When the reaction CH3N(C)CH2C(CH3)O* + O* → CH3N(C)CH2C(CH2)O* + OH* on Ni(111) is calculated with harmonic transition-state theory on r²SCAN+rVV10//rev-vdW-DF2 (remark: the same calculation in rev-vdW-DF2 missed its lab check on barriers; the barrier may be too low, as DFT didn't follow the whole path), the log10 of the forward rate constant in s⁻¹ (200 °C, per site at unit coverages) is 7.5, the log10 of the forward rate constant in s⁻¹ (300 °C, per site at unit coverages) is 8.5, the log10 of the forward rate constant in s⁻¹ (400 °C, per site at unit coverages) is 9.2 and the log10 of the backward rate constant in s⁻¹ (300 °C, per site at unit coverages) is 4.0. We ran harmonic transition-state theory on r²SCAN+rVV10//rev-vdW-DF2 on the reaction HfCp2(NH)* → HfCp(NH)* + (Cp)* on Hf/N-terminated HfN(100) (remark: the same calculation in rev-vdW-DF2 missed its lab check on barriers; an adsorbate's ring lies on the surface, and has nearly left its metal) and found that its log10 of the forward rate constant in s⁻¹ (200 °C) is 10.2, its log10 of the forward rate constant in s⁻¹ (300 °C) is 10.7 and its log10 of the forward rate constant in s⁻¹ (400 °C) is 11.1.